Calculated properties

Q: What does r2SCAN meta-GGA give for B_Mg in MgZn3Se4 [P-43m] (ordered phase of the alloy)?
A: The B–Se nearest-neighbour bond length for charge +1 is 2.13 Å and the displacement of B from the lattice site in charge state +1 is 0.02 Å.